Computed values

Calculations on tricarbonyl(trimethylenemethane)ruthenium adsorbed on a full inhibitor layer of (dimethylamino)dimethyl(3,3,3-trifluoropropyl)silane (bound by SiMe2(C2H4CF3)(NMe2) → SiC7H15NF3* + ½ H2; 1.9 per nm²), less one molecule per cell, on bare (0001) face of ruthenium (slab cell with a surface area of 1.57 nm²) with transition-state theory on rev-vdW-DF2//r2SCAN+rVV10 (remark: not checked against measurements; with estimated vibrations) yield an activation energy of non-dissociative desorption at 250 °C (Arrhenius) of 0.99 eV, a log10 of the rate coefficient for molecular desorption in s⁻¹ at 150 °C of 6.4, a log10 of the rate coefficient for molecular desorption in s⁻¹ at 250 °C of 8.7 and a log10 of the rate coefficient for molecular desorption in s⁻¹ at 350 °C of 10.2.
Calculations on MoO2Br2 adsorbed on a full inhibitor layer of (dimethylamino)trimethylsilane (bound by SiMe3(NMe2) → SiC5H14N* + ½ H2; 2.0 per nm²), less one molecule per cell, on bare (110) face of tungsten (slab cell with a surface area of 1.48 nm²) with transition-state theory on optB88-vdW//r2SCAN+rVV10 (remark: not checked against measurements; with estimated vibrations) yield an activation energy of non-dissociative desorption at 400 °C (Arrhenius) of 4.65 eV, a log10 of the rate coefficient for molecular desorption in s⁻¹ at 250 °C of -25.7, a log10 of the rate coefficient for molecular desorption in s⁻¹ at 400 °C of -15.7 and a log10 of the rate coefficient for molecular desorption in s⁻¹ at 550 °C of -9.4.